DFT results

Calculations on AlGa$_2$B$_3$N$_2$Sb$_4$ (#8) with DFT-PBEsol yield a DOS near E$_F$ (about ±0.4 eV) of 0.197 states/eV per atom, a polycrystalline shear modulus in the Voigt-Reuss-Hill approximation of 40.36 GPa, a VRH-averaged elastic modulus E of 104.0 GPa, a VRH Poisson's ratio of 0.288, a longitudinal acoustic velocity (polycrystalline average) of 4.910 km s⁻¹ and an aggregate shear-wave velocity V$_S$ of 2.677 km s⁻¹.
With DFT-PBEsol, we obtain for Nb2Co (Fmmm) a DOS near E$_F$ (about ±0.2 eV) of 1.169 states/eV per atom, an average Fermi velocity of 3.022 10⁵ m/s, a spin polarization near E$_F$ of -4.15 % and a highest spin magnetic moment among all atomic sites of 0.200 μB.
Calculations on HfRb$_2$BrI$_5$ (#107) (fixed Cs$_2$HfBrI$_5$ cell) with DFT-PBEsol (remark: without LO-TO splitting) yield an ω$_{max}$(Γ) of 192 cm⁻¹.
With AM05, we obtain for Pt$_3$PdTi$_4$Ge$_4$ (#215) a calculated band gap of 0.86 eV.
Measurements on unstrained Zn3PI3 (disordered defect zincblende, F-43m) find a density of 4.87 g/cm³. Calculations on Zn$_3$PI$_3$ (#6) (-3.6% [100] uniaxial strain) with DFT-r2SCAN yield a unit cell dimension a of 6.666 Å, a cell length b of 4.159 Å, a c-axis length of 7.417 Å, a ρ$_{calc}$ of 4.908 g/cm^3, a nearest-neighbor distance averaged over all atoms of 2.460 Å and a minimum first-shell coordination distance d$_{min}$ of Zn of 2.279 Å.
With DFT-PBEsol, we obtain for NbCu$_3$S$_3$Se (#160) a Debye temperature (elastic) of 296.0 K.
Calculations on CoAuS$_2$ (#166) with DFT-PBEsol yield a bulk modulus B$_0$ of 127 GPa.
When SiC (α, P63mc) at ambient pressure is measured, the band gap is 3.02 eV (indirect). With OFR2, we obtain for 10H-silicon carbide (#156) (at 12 GPa) a calculated band gap of 2.04 eV.